Calculations on W4MoAl (#123) with r²SCAN yield a resistivity times mean free path, ρλ (along c) of 7.213 10⁻¹⁶ Ω m².
Calculations on Zn2YSnN (#123) with r²SCAN yield a resistivity times mean free path, ρλ (along c) of 74.33 10⁻¹⁶ Ω m².
Calculations on Cu2Ag2Al (#139) with PBEsol yield a resistivity times mean free path, ρλ (along c) of 12.59 10⁻¹⁶ Ω m².
With r²SCAN, we obtain for Ca2AgSn (#123) a resistivity times mean free path, ρλ (along c) of 41.80 10⁻¹⁶ Ω m².
With r²SCAN, we obtain for LuLaO2 (R-3m) a resistivity times mean free path, ρλ (along c) of 130.8 10⁻¹⁶ Ω m².
Calculations on CaGe2Ir2 (I4/mmm) with r²SCAN yield a resistivity times mean free path, ρλ (along c) of 10.76 10⁻¹⁶ Ω m².
With r²SCAN, we obtain for Nb5In (P-62m) (on the lattice of Zr5In) a resistivity times mean free path, ρλ (along c) of 9.906 10⁻¹⁶ Ω m².
Calculations on NiRh2Al3 (#164) with PBEsol yield a resistivity times mean free path, ρλ (along c) of 9.443 10⁻¹⁶ Ω m².
With r²SCAN, we obtain for Nb2WAu2 (#139) a resistivity times mean free path, ρλ (along c) of 14.97 10⁻¹⁶ Ω m².
With r²SCAN, we obtain for CaLaAg2As2 (#164) a resistivity times mean free path, ρλ (along c) of 63.64 10⁻¹⁶ Ω m².
With r²SCAN, we obtain for BaZnAl3 (#119) a resistivity times mean free path, ρλ (along c) of 21.25 10⁻¹⁶ Ω m².
Calculations on Pt2Al3 (#164) with r²SCAN yield a resistivity times mean free path, ρλ (along c) of 28.91 10⁻¹⁶ Ω m².
With PBEsol, we obtain for AgIn3 (#123) a resistivity times mean free path, ρλ (along c) of 11.93 10⁻¹⁶ Ω m².
With PBEsol, we obtain for SrZnSi (#109) (remark: doubtful) a resistivity times mean free path, ρλ (along c) of 69.36 10⁻¹⁶ Ω m².
With PBEsol, we obtain for fcc platinum (+2.25% biaxial strain in the (111) plane, other dimensions held) a resistivity times mean free path, ρλ (along c) of 3.338 10⁻¹⁶ Ω m², an energy relative to the unstrained cell of 27.36 meV/atom and a mean in-plane stress, positive in tension of 12.07 GPa.
Calculations on Cd2ScGe (#123) with r²SCAN yield a resistivity times mean free path, ρλ (along c) of 15.07 10⁻¹⁶ Ω m².